Relaxed structures from a DFT study of interstitial Ga near the interface of amorphous Al2O3 on amorphous InGaZn4O7

They can include metastable forms and reference structures, such as a clean host or a free molecule. Learned potentials proposed many of the starting structures, and made any amorphous part.

A periodic cell (Al52Ga12In11O155Zn44, charge +2, net moment 1 μB), relaxed in r2SCAN:
274
Lattice="11 0 0 0 11 0 0 0 25.5228" pbc="T T T"
Al 3.647 1.319 0.004
Zn 3.55 4.315 0.063
O 8.603 7.703 0.13
O 5.522 3.921 0.161
Zn 0.586 1.286 0.287
Al 10.727 4.512 0.322
Zn 5.119 8.57 0.428
Ga 6.654 0.461 0.544
Zn 2.222 6.978 0.459
Zn 10.54 7.871 0.476
O 7.043 9.695 0.577
In 7.614 5.771 0.718
O 3.232 8.824 0.773
O 2.998 5.549 1.421
O 6.044 7.148 1.43
Zn 8.624 2.275 1.453
O 3.936 1.885 1.641
O 10.423 1.524 1.828
O 6.864 1.354 2.121
O 7.76 3.954 2.071
O 10.897 4.414 2.098
O 0.901 7.574 2.058
In 7.777 8.418 2.143
In 5.699 3.185 2.305
Zn 4.469 6.48 2.388
O 8.724 6.555 2.521
Zn 1.369 5.635 2.602
Zn 2.386 8.906 2.665
Zn 10.762 10.87 2.842
O 1.704 10.703 2.85
Ga 3.065 0.956 3.033
O 9.569 9.329 2.964
Zn 0.347 2.746 3.183
O 4.881 4.859 3.339
Zn 10.544 7.675 3.543
O 3.821 7.896 3.599
In 8.954 4.797 3.656
O 6.976 9.572 3.653
O 2.182 2.425 3.794
O 4.425 10.972 3.777
Zn 6.346 0.599 3.858
O 5.473 2.478 4.41
Zn 5.263 8.977 4.442
O 1.963 5.465 4.458
Ga 8.672 10.002 4.619
O 10.211 3.351 4.705
In 3.43 3.835 4.705
O 10.312 0.155 4.8
Zn 5.75 5.777 4.836
O 0.981 8.407 4.818
O 9.976 6.323 5.024
Zn 2.642 7.289 5.074
O 7.576 5.031 5.274
O 7.696 0.434 5.354
Zn 1.004 10.329 5.368
Zn 4.362 0.623 5.645
O 6.38 7.411 5.565
In 0.387 4.819 5.764
O 8.951 8.652 5.845
Zn 9.455 1.593 5.897
Ga 8.153 6.869 5.919
O 4.681 4.679 6.099
O 2.513 0.303 6.151
In 6.48 3.268 6.18
O 5.048 9.799 6.209
In 10.807 7.959 6.585
O 1.893 3.594 6.662
O 3.32 7.738 6.818
Zn 6.663 10.813 6.91
Zn 1.549 1.679 6.99
O 5.454 1.485 7.064
O 8.235 2.492 7.132
Zn 5.415 8.164 7.227
Zn 2.986 9.65 7.325
O 0.617 6.187 7.439
O 0.841 9.557 7.394
O 10.753 1.495 7.589
O 8.738 6.861 7.746
Zn 4.715 5.147 7.966
O 6.271 4.049 8.23
Zn 2.389 6.842 8.208
O 6.793 9.623 8.425
Zn 9.724 2.89 8.506
Ga 2.003 3.862 8.516
Zn 4.253 1.231 8.558
O 5.616 6.783 8.55
Zn 0.091 10.847 8.626
Zn 7.007 2.333 8.757
Zn 7.318 5.639 8.842
Zn 10.254 5.743 8.894
O 3.901 10.347 8.922
O 2.615 2.176 8.974
O 3.143 5.16 9.127
In 8.395 8.511 9.131
O 0.424 4.02 9.416
O 8.82 4.495 9.354
O 9.578 10.135 9.721
O 2.361 7.811 9.825
O 5.696 1.417 9.948
O 8.596 2.05 10.039
Zn 5.746 10.269 10.05
O 10.416 7.17 10.225
O 1.174 10.991 10.279
O 7.54 7.118 10.449
Zn 5.55 7.351 10.383
In 2.878 9.677 10.658
Ga 8.617 0.397 10.807
In 2.115 1.744 11.003
Ga 1.06 7.342 10.981
Ga 8.431 3.694 11.066
Zn 3.532 5.145 11.095
O 6.606 3.937 11.33
Zn 0.389 4.42 11.332
O 4.779 8.905 11.25
O 7.222 10.391 11.342
Ga 5.426 2.498 11.38
Zn 10.829 9.992 11.435
O 3.747 3.261 11.691
Zn 9.003 6.962 11.723
O 3.43 0.365 11.868
O 9.613 4.952 11.867
O 4.911 6.198 11.942
O 1.715 5.823 11.954
O 1.214 8.798 12.113
O 9.802 0.415 12.228
O 0.719 2.72 12.25
Zn 6.479 5.37 12.692
O 9.468 8.607 12.73
O 8.408 2.594 12.779
Zn 4.734 7.912 12.946
Zn 7.843 9.611 12.967
O 5.609 1.642 13.145
Ga 10.141 1.995 13.162
Al 4.085 0.603 13.45
O 7.989 6.269 13.597
Al 2.028 6.133 13.73
Zn 9.608 5.265 13.806
Zn 0.069 8.574 13.775
Zn 4.215 3.371 13.871
Ga 7.082 2.493 14.02
O 3.033 7.57 13.95
Zn 1.533 2.729 14.15
O 6.293 8.346 14.111
O 6.169 4.14 14.267
O 2.645 4.563 14.28
O 0.36 6.602 14.346
O 3.153 1.723 14.355
O 4.233 10.054 14.377
O 0.148 1.296 14.522
O 10.226 3.632 14.454
O 7.333 10.594 14.587
Al 7.536 7.346 14.928
Al 2.884 8.993 14.964
O 1.261 9.689 15.006
Al 5.852 9.806 15.203
Al 0.425 0.104 15.684
O 7.829 1.914 15.658
Al 8.22 0.214 15.918
O 8.936 7.887 15.853
O 4.577 3.288 16.015
Al 5.872 4.772 15.988
Al 10.547 3.627 16.147
O 4.337 5.698 16.1
Al 0.294 6.535 16.146
O 9.807 10.467 16.118
O 1.319 3.374 16.18
Al 2.927 4.52 16.153
O 6.825 6.378 16.224
O 1.937 6.04 16.439
O 5.45 0.224 16.484
O 10.043 5.346 16.568
O 3.158 8.494 16.653
O 6.378 8.969 16.697
Al 4.864 1.832 16.934
O 7.387 4.167 16.919
Al 9.696 8.92 16.995
O 0.238 8.048 17.104
O 0.928 0.887 17.182
Al 3.51 6.739 17.271
Al 7.806 2.501 17.379
O 9.736 2.733 17.45
Al 8.421 5.51 17.426
Al 1.981 2.435 17.517
O 7.782 0.209 17.713
O 3.393 1.358 17.779
Al 6.364 7.516 17.759
Al 1.779 8.555 17.814
O 2.914 4.009 17.97
Al 6.069 10.327 17.96
O 6.082 2.395 18.102
O 4.979 6.548 18.391
O 7.725 6.715 18.537
O 2.498 7.216 18.679
O 9.504 9.487 18.697
O 1.571 9.956 18.823
Al 0.924 0.616 18.937
O 5.896 8.862 19.015
O 9.127 4.785 19.055
Al 8.802 0.16 19.226
O 1.366 2.372 19.201
Al 9.762 3.181 19.223
O 8.239 2.211 19.314
O 5.326 0.222 19.441
Ga 3.714 1.062 19.564
Al 6.595 2.916 19.716
Al 2.565 3.929 19.72
O 10.443 0.676 19.938
O 1.094 5.092 19.941
O 6.549 4.663 20.014
Al 5.199 5.811 19.98
Al 8.118 5.798 20.118
Al 10.064 8.592 20.124
O 0.725 8.078 20.246
O 3.856 2.754 20.292
Al 1.925 6.674 20.251
O 3.578 5.384 20.538
O 9.146 7.216 20.513
Al 5.083 8.594 20.537
O 2.431 0.227 20.647
Al 1.816 9.475 20.596
O 7.805 10.736 20.598
O 10.399 3.123 20.898
O 3.277 8.445 20.952
Al 6.201 0.273 21.061
O 5.852 7.068 21.086
O 6.135 2.068 21.186
Al 0.489 4.4 21.428
Al 10.677 1.517 21.609
O 9.82 9.482 21.626
O 5.379 9.839 21.704
Al 4.561 2.563 21.913
O 2.087 3.785 21.961
O 8.415 5.5 21.981
O 1.889 6.536 22.076
Al 9.038 7.174 22.253
O 1.216 9.831 22.316
Al 8.492 10.459 22.271
Al 2.402 0.271 22.532
O 9.232 1.161 22.512
Al 3.301 5.271 22.496
O 4.073 1.018 22.598
O 1.087 1.538 22.736
O 4.767 4.078 22.785
Al 2.997 8.025 22.779
O 7.673 8.01 22.902
O 6.867 0.278 22.961
O 10.748 4.821 22.964
O 4.257 6.792 23.042
Al 6.026 7.205 23.043
O 10.493 7.47 23.19
Al 10.698 9.273 23.334
O 7.531 3.356 23.391
Al 8.922 4.553 23.366
Al 5.116 10.421 23.439
O 3.356 9.77 23.509
Al 7.899 1.645 23.578
Al 1.694 3.216 23.717
Al 0.863 6.311 23.672
O 9.025 9.913 23.903
Al 6.059 4.244 24.031
O 2.308 5.019 24.048
O 6.637 5.884 24.132
O 5.81 8.778 24.126
O 1.992 7.768 24.22
O 3.139 2.672 24.583
Al 7.75 8.857 24.57
O 5.082 0.379 25.05
O 0.464 3.094 25.042
O 0.358 9.475 25.029
Al 2.17 9.531 25.006
O 9.093 4.657 25.132
O 2.19 0.322 25.337
O 8.015 1.438 25.283
O 0.351 6.099 25.398

A periodic cell (Al52Ga12In11O155Zn44, charge +1), relaxed in r2SCAN:
274
Lattice="11 0 0 0 11 0 0 0 25.5228" pbc="T T T"
O 5.516 3.917 0.146
Zn 3.546 4.309 0.065
O 8.603 7.696 0.122
Zn 0.589 1.269 0.286
Al 10.728 4.502 0.318
Zn 5.116 8.566 0.432
Ga 6.648 0.455 0.543
Zn 2.211 6.985 0.474
Zn 10.533 7.861 0.495
O 7.044 9.69 0.575
In 7.611 5.76 0.723
O 3.23 8.833 0.761
O 2.994 5.545 1.414
O 6.037 7.144 1.425
Zn 8.619 2.268 1.46
O 3.921 1.881 1.607
O 10.415 1.512 1.81
O 6.852 1.35 2.116
O 7.744 3.947 2.062
O 10.897 4.405 2.09
O 0.9 7.57 2.054
In 7.773 8.409 2.15
In 5.685 3.18 2.306
Zn 4.464 6.474 2.393
O 8.716 6.542 2.508
Zn 1.367 5.62 2.61
Zn 2.383 8.914 2.669
O 1.704 10.717 2.723
Zn 10.768 10.863 2.844
Ga 3.058 0.956 3.01
O 9.566 9.32 2.966
Zn 0.338 2.734 3.177
O 4.871 4.851 3.342
Zn 10.551 7.674 3.548
O 3.814 7.898 3.593
In 8.945 4.787 3.653
O 6.974 9.573 3.653
O 2.176 2.417 3.781
O 4.414 10.965 3.756
Zn 6.345 0.592 3.854
O 5.457 2.462 4.415
Zn 5.25 8.985 4.437
O 1.952 5.467 4.466
Ga 8.675 10.002 4.624
O 10.195 3.335 4.696
In 3.414 3.831 4.722
O 10.318 0.154 4.795
Zn 5.746 5.78 4.833
O 0.989 8.427 4.811
O 9.966 6.336 5.018
Zn 2.637 7.287 5.076
O 7.701 0.441 5.349
O 7.57 5.03 5.271
Zn 0.986 10.337 5.415
Zn 4.367 0.655 5.621
O 6.381 7.419 5.556
In 0.37 4.809 5.775
Zn 9.454 1.613 5.878
Ga 8.156 6.872 5.911
O 8.947 8.666 5.871
O 2.522 0.313 6.142
O 4.689 4.682 6.101
In 6.48 3.275 6.18
O 5.042 9.814 6.204
In 10.814 7.963 6.583
O 1.914 3.595 6.658
O 3.331 7.744 6.816
Zn 6.663 10.822 6.905
Zn 1.551 1.688 6.982
O 5.461 1.491 7.066
O 8.235 2.495 7.135
Zn 5.42 8.164 7.214
Zn 3.021 9.665 7.305
O 0.623 6.198 7.447
O 0.855 9.562 7.4
O 10.755 1.494 7.582
O 8.722 6.843 7.744
Zn 4.714 5.152 7.965
O 6.268 4.05 8.241
Zn 2.392 6.854 8.208
O 6.793 9.633 8.425
Zn 9.726 2.901 8.493
Ga 2.007 3.87 8.513
Zn 4.254 1.243 8.552
O 5.615 6.79 8.551
Zn 0.087 10.852 8.622
Zn 7.008 2.329 8.751
Zn 7.317 5.641 8.831
Zn 10.256 5.745 8.884
O 3.909 10.357 8.925
O 2.623 2.187 8.985
O 3.145 5.168 9.134
In 8.398 8.51 9.103
O 0.428 4.015 9.419
O 8.821 4.502 9.361
O 9.578 10.134 9.73
O 2.375 7.813 9.836
O 5.695 1.422 9.952
O 8.604 2.054 10.041
Zn 5.752 10.275 10.045
O 10.423 7.167 10.229
O 1.173 10.994 10.279
Zn 5.553 7.362 10.381
O 7.541 7.137 10.452
In 2.882 9.687 10.651
Ga 8.618 0.4 10.806
In 2.108 1.753 11
Ga 1.066 7.342 10.981
Ga 8.434 3.697 11.061
Zn 3.537 5.15 11.091
O 6.611 3.935 11.345
Zn 0.389 4.423 11.327
O 4.78 8.915 11.256
Ga 5.428 2.501 11.382
Zn 10.832 9.994 11.425
O 7.212 10.42 11.357
O 3.756 3.271 11.716
Zn 9.007 6.966 11.712
O 3.414 0.372 11.881
O 9.614 4.955 11.872
O 4.913 6.203 11.946
O 1.717 5.824 11.962
O 1.209 8.799 12.118
O 9.799 0.407 12.238
O 0.716 2.723 12.262
Zn 6.481 5.375 12.691
O 8.41 2.594 12.788
O 9.459 8.597 12.752
Zn 4.732 7.915 12.942
Zn 7.85 9.623 12.962
O 5.606 1.64 13.154
Ga 10.14 1.993 13.163
Al 4.079 0.61 13.457
O 7.984 6.265 13.609
Al 2.027 6.136 13.73
Zn 9.606 5.266 13.804
Zn 0.071 8.575 13.772
Zn 4.208 3.38 13.859
Ga 7.078 2.497 14.019
O 3.032 7.572 13.958
O 6.284 8.344 14.12
Zn 1.532 2.732 14.153
O 6.165 4.141 14.272
O 2.64 4.567 14.292
O 3.153 1.727 14.374
O 0.364 6.607 14.357
O 4.23 10.059 14.383
O 0.141 1.302 14.534
O 10.225 3.638 14.462
O 7.334 10.589 14.594
Al 7.533 7.349 14.929
Al 2.883 8.997 14.966
O 1.261 9.694 15.013
Al 5.849 9.806 15.202
Al 0.424 0.107 15.69
O 7.824 1.914 15.663
Al 8.219 0.215 15.921
O 8.925 7.887 15.87
O 4.571 3.294 16.023
Al 5.867 4.774 15.987
O 4.335 5.703 16.104
O 9.807 10.469 16.124
O 1.317 3.376 16.191
Al 10.546 3.631 16.153
Al 2.928 4.519 16.16
O 6.824 6.379 16.23
Al 0.296 6.535 16.153
O 5.446 0.227 16.486
O 1.936 6.038 16.455
O 10.041 5.35 16.578
O 3.155 8.498 16.656
O 6.366 8.971 16.7
Al 4.857 1.833 16.933
O 7.382 4.17 16.922
Al 9.696 8.921 17
O 0.238 8.051 17.108
O 0.924 0.889 17.19
Al 3.505 6.742 17.273
Al 7.8 2.505 17.379
Al 8.412 5.52 17.421
Al 1.981 2.437 17.526
O 9.731 2.735 17.453
O 7.778 0.204 17.715
O 3.391 1.356 17.785
Al 6.359 7.519 17.76
Al 1.779 8.561 17.818
O 2.913 4.008 17.982
Al 6.063 10.329 17.961
O 6.077 2.394 18.1
O 4.975 6.551 18.392
O 7.717 6.718 18.542
O 2.499 7.223 18.682
O 9.505 9.488 18.701
O 1.573 9.96 18.831
Al 0.924 0.617 18.945
O 5.892 8.863 19.016
O 9.119 4.791 19.053
Al 8.8 0.158 19.226
O 1.373 2.368 19.212
Al 9.746 3.186 19.222
O 8.229 2.212 19.313
O 5.323 0.223 19.444
Ga 3.708 1.059 19.573
Al 6.583 2.913 19.716
Al 2.563 3.926 19.735
O 10.438 0.679 19.936
O 1.089 5.099 19.935
O 6.545 4.659 20.011
Al 5.197 5.808 19.977
Al 8.112 5.801 20.118
Al 10.066 8.594 20.128
O 3.864 2.752 20.294
Al 1.925 6.678 20.251
O 0.727 8.084 20.25
O 3.576 5.386 20.535
O 9.149 7.217 20.511
Al 5.08 8.588 20.536
Al 1.818 9.48 20.609
O 7.804 10.733 20.596
O 2.429 0.227 20.662
O 10.392 3.127 20.89
O 3.276 8.441 20.951
Al 6.2 0.268 21.064
O 5.855 7.064 21.08
O 6.135 2.063 21.189
Al 0.482 4.405 21.419
Al 10.672 1.523 21.605
O 9.822 9.486 21.625
O 5.385 9.83 21.701
Al 4.561 2.556 21.918
O 2.084 3.789 21.939
O 8.415 5.498 21.974
O 1.891 6.536 22.072
Al 9.04 7.17 22.251
O 1.211 9.837 22.329
Al 8.491 10.456 22.272
O 9.228 1.161 22.507
Al 3.3 5.267 22.491
Al 2.394 0.272 22.566
O 4.074 1.01 22.598
O 1.081 1.552 22.722
O 4.769 4.079 22.771
Al 3.003 8.014 22.779
O 7.676 8.013 22.893
O 6.867 0.272 22.955
O 10.744 4.82 22.956
O 4.262 6.783 23.035
Al 6.031 7.201 23.041
O 10.496 7.468 23.181
Al 10.695 9.27 23.341
O 7.527 3.352 23.38
Al 8.916 4.552 23.364
Al 5.119 10.404 23.437
O 3.368 9.745 23.494
Al 7.894 1.643 23.577
Al 1.689 3.217 23.706
Al 0.864 6.308 23.673
O 9.024 9.911 23.902
Al 6.057 4.242 24.024
O 2.302 5.014 24.033
O 6.646 5.878 24.116
O 5.815 8.767 24.124
O 1.993 7.758 24.217
O 3.15 2.68 24.552
Al 7.751 8.852 24.573
O 5.081 0.367 25.038
O 0.47 3.089 25.035
O 0.358 9.463 25.032
Al 2.168 9.521 24.992
O 9.094 4.648 25.125
O 2.187 0.33 25.219
O 8.005 1.435 25.279
O 0.347 6.093 25.392
Al 3.645 1.318 25.492

A periodic cell (Al52Ga12In11O155Zn44, charge +1), relaxed in r2SCAN:
274
Lattice="11 0 0 0 11 0 0 0 25.5228" pbc="T T T"
O 2.21 0.338 0.048
Al 3.653 1.368 0.074
Zn 3.603 4.407 0.078
Zn 0.582 1.334 0.239
O 5.55 3.896 0.179
O 8.607 7.782 0.175
Al 10.713 4.593 0.374
Zn 2.275 6.984 0.392
Zn 5.125 8.664 0.374
Ga 6.678 0.516 0.524
Zn 10.553 7.936 0.474
O 7.034 9.745 0.572
In 7.599 5.835 0.674
O 3.241 8.855 0.795
Zn 8.649 2.31 1.446
O 6.036 7.219 1.421
O 3.018 5.619 1.458
O 3.993 1.882 1.73
O 10.451 1.564 1.857
O 6.907 1.367 2.136
O 7.796 3.989 2.073
O 0.902 7.623 2.106
In 7.776 8.465 2.12
O 10.885 4.487 2.162
In 5.744 3.205 2.283
Zn 4.498 6.537 2.39
Zn 1.383 5.717 2.603
O 8.707 6.603 2.562
Zn 2.411 8.905 2.64
Zn 10.742 10.898 2.804
O 9.573 9.362 2.957
Ga 3.083 0.959 3.068
O 1.702 10.679 3.066
Zn 0.359 2.786 3.185
O 4.902 4.889 3.323
Zn 10.516 7.69 3.554
O 3.827 7.912 3.643
In 8.969 4.829 3.652
O 6.98 9.591 3.654
O 2.184 2.428 3.827
O 4.426 10.985 3.848
Zn 6.333 0.63 3.87
O 5.524 2.526 4.382
O 1.982 5.467 4.464
Zn 5.31 8.945 4.461
Ga 8.675 10.016 4.606
O 10.22 3.365 4.721
In 3.463 3.847 4.656
O 10.315 0.161 4.799
Zn 5.766 5.755 4.837
O 0.956 8.377 4.881
O 9.988 6.306 5.043
Zn 2.641 7.302 5.1
Zn 1.073 10.325 5.163
O 7.591 5.026 5.29
O 7.699 0.434 5.368
O 6.371 7.385 5.583
Zn 4.315 0.489 5.728
In 0.404 4.824 5.755
O 8.947 8.633 5.793
Zn 9.456 1.576 5.904
Ga 8.146 6.868 5.934
O 4.663 4.67 6.096
O 2.456 0.21 6.215
In 6.475 3.246 6.174
O 5.117 9.75 6.228
In 10.769 7.946 6.62
O 1.849 3.561 6.662
O 3.285 7.729 6.865
Zn 6.697 10.775 6.93
O 5.433 1.448 7.034
Zn 1.53 1.641 7.002
O 8.23 2.471 7.136
Zn 5.377 8.142 7.259
O 0.604 6.15 7.449
Zn 2.803 9.583 7.453
O 10.728 1.476 7.596
O 0.781 9.454 7.557
O 8.765 6.899 7.753
Zn 4.701 5.118 7.977
O 6.265 4.031 8.205
Zn 2.358 6.805 8.251
Zn 4.25 1.175 8.542
Zn 9.727 2.868 8.527
Ga 1.981 3.831 8.51
O 6.823 9.588 8.458
O 5.61 6.754 8.557
Zn 0.027 10.839 8.646
Zn 7.018 2.326 8.745
O 2.613 2.138 8.923
Zn 7.308 5.624 8.861
Zn 10.259 5.724 8.938
O 3.858 10.3 8.95
O 3.13 5.112 9.126
In 8.415 8.478 9.239
O 8.815 4.47 9.307
O 0.41 3.98 9.421
O 9.517 10.177 9.764
O 5.712 1.367 9.887
O 2.373 7.717 9.895
Zn 5.712 10.199 10.04
O 8.564 2.043 10.091
O 10.386 7.168 10.241
O 1.16 0.002 10.257
Zn 5.529 7.323 10.398
O 7.528 7.048 10.482
In 2.833 9.629 10.709
Ga 8.524 0.386 10.866
In 2.125 1.72 10.964
Ga 1.028 7.296 11.045
Ga 8.447 3.688 11.057
Zn 3.437 5.144 11.144
Ga 5.499 2.447 11.326
O 6.627 3.914 11.253
O 4.748 8.866 11.281
Zn 0.402 4.347 11.382
O 7.131 10.377 11.382
Zn 10.792 10.135 11.464
O 3.79 3.197 11.608
O 9.614 4.916 11.822
Zn 9.006 6.923 11.815
O 3.387 0.35 11.919
O 4.9 6.139 11.897
O 1.659 5.756 11.988
O 1.159 8.864 12.011
O 0.783 2.657 12.228
O 9.683 0.502 12.291
Zn 6.48 5.333 12.623
O 9.34 8.682 12.639
O 5.694 1.574 13.022
Zn 4.629 7.795 12.976
Zn 7.719 9.597 13.042
O 8.437 2.841 13.064
Ga 10.152 2.001 13.334
Al 4.276 0.414 13.391
Zn 4.251 3.333 13.611
O 7.99 6.149 13.594
Zn 10.982 8.65 13.632
Zn 9.359 4.844 13.785
Al 1.829 6.002 13.9
O 2.887 7.436 13.853
O 0.135 6.759 14.071
Zn 1.687 2.588 14.165
O 6.026 4.102 14.179
O 2.777 4.428 14.165
O 6.243 8.079 14.196
O 4.207 9.808 14.236
O 0.418 1.113 14.307
Ga 7.035 2.365 14.271
O 10.693 3.702 14.421
O 3.582 1.522 14.606
O 7.05 10.496 14.638
Al 2.786 8.821 14.912
O 1.198 9.573 14.884
Al 7.574 7.178 15.006
Al 5.715 9.477 15.3
O 8.675 1.702 15.448
Al 0.297 10.949 15.559
Al 5.599 4.981 15.694
O 1.375 5.669 15.829
Al 10.834 6.822 15.848
O 9.086 7.745 15.794
Al 8.033 0.135 15.922
O 6.184 1.702 15.894
O 4.172 5.959 15.909
O 9.638 10.317 15.913
Al 0.247 4.216 16.022
O 1.798 3.161 16.128
Al 3.002 4.508 16.126
Al 4.377 1.332 16.215
O 6.952 6.009 16.216
O 4.663 3.55 16.342
O 9.908 5.435 16.432
O 3.069 8.293 16.571
O 4.949 10.625 16.574
O 6.546 8.692 16.717
O 7.776 3.696 16.936
Al 9.035 2.445 17.003
Al 9.672 8.929 16.973
O 0.718 0.571 17.076
O 0.261 8.132 17.064
O 10.605 3.137 17.24
Al 1.534 2.023 17.465
Ga 6.177 2.821 17.464
Al 8.466 5.269 17.465
Al 3.562 6.609 17.494
O 3.267 1.447 17.646
O 7.61 0.03 17.673
Al 1.834 8.638 17.839
O 2.98 4.902 17.886
Al 6.464 7.484 17.988
Al 6.007 10.233 17.971
O 5.078 6.516 18.47
O 7.802 6.518 18.557
O 9.222 1.816 18.667
O 2.467 7.272 18.701
O 9.417 9.427 18.653
O 2.217 10.072 18.769
O 1.329 2.9 19.002
Al 3.344 0.417 19.114
Al 10.45 3.173 19.119
O 9.239 4.536 19.063
O 5.919 8.85 19.111
Al 8.981 0.149 19.165
O 5.128 0.257 19.267
Al 2.563 4.229 19.45
Al 5.731 3.18 19.795
O 3.945 3.154 20.088
O 1.16 5.283 20.091
O 0.732 8.44 20.11
Al 10.005 8.537 20.058
O 6.507 4.746 20.151
Al 8.283 5.581 20.153
Al 5.229 5.964 20.164
O 10.701 0.238 20.271
Al 2.027 6.983 20.378
O 9.344 7.018 20.444
Al 1.229 10.169 20.385
O 7.798 10.972 20.51
Al 5.003 8.692 20.633
O 2.51 0.436 20.733
O 3.595 5.616 20.663
Al 6.11 0.417 20.824
O 10.613 3.027 20.932
O 3.288 8.386 21.027
O 5.89 2.119 21.175
O 5.857 7.231 21.226
Al 0.654 4.348 21.471
O 9.487 9.21 21.618
O 5.316 10.066 21.642
Al 10.793 1.416 21.673
Al 4.183 2.686 21.867
O 8.462 5.541 22.024
O 2.274 3.743 22.09
O 1.849 6.642 22.168
Al 9.051 7.311 22.184
Al 8.434 10.55 22.203
O 0.979 10.081 22.336
Al 2.388 0.326 22.546
O 9.272 1.177 22.524
Al 3.322 5.365 22.558
O 3.97 1.177 22.778
O 4.745 4.121 22.823
Al 2.983 8.101 22.795
O 1.108 1.622 22.936
O 6.878 0.354 22.994
O 10.847 4.787 22.996
O 7.667 7.921 23.038
Al 5.997 7.249 23.125
O 4.228 6.863 23.193
O 10.472 7.517 23.252
O 7.587 3.398 23.412
Al 9.001 4.583 23.365
Al 10.649 9.334 23.381
Al 5.101 10.62 23.389
O 3.277 9.877 23.506
Al 7.938 1.681 23.575
Al 0.838 6.372 23.689
Al 1.674 3.27 23.821
O 8.997 9.979 23.872
Al 6.069 4.227 24.013
O 2.305 5.109 24.121
O 5.78 8.909 24.079
O 6.557 5.892 24.224
O 1.949 7.889 24.255
Al 7.748 8.916 24.554
O 3.06 2.754 24.786
Al 2.149 9.602 25.041
O 5.083 0.447 25.09
O 0.426 3.163 25.144
O 9.109 4.746 25.142
O 0.323 9.575 25.093
O 8.059 1.487 25.296
O 0.359 6.168 25.448
